At the HSE06 ΔSCF on r2SCAN+rVV10 geometries level, the germanium (100) surface (2×1) whose dimers each carry one hydrogen atom and one SH group, with all the groups on the same side of the row (remark: its lab check passed, but had no case like this; a 3p hole stands in for the 3d one) shows a Ge 3d5/2 binding energy (interior line, about 6 Å deep, referenced to the vacuum level, calibrated to one measured line) of 34.25 eV.

At the PBEsol ΔSCF on r2SCAN+rVV10 geometries level, a surface Ge atom (bonded to 2 H and 2 Ge; 0.1 Å above the adsorbate-free surface's top heavy atom) beside reacted H2O2 (split into 2 × OH (on Si)) on Si₀.₅Ge₀.₅(100)(2×1) surface with one hydrogen atom bonded to each end of every dimer (at a coverage of 0.82/nm²) (remark: one random arrangement of the alloy; a 3p hole stands in for the 3d one; other products may be lower) shows a BE(Ge 3d5/2) relative to E_vac of the surface prior to adsorption (single-line experimental calibration) of 34.23 eV and an EB(Ge 3d5/2) − EB(substrate Ge 3d5/2) of 0.55 eV.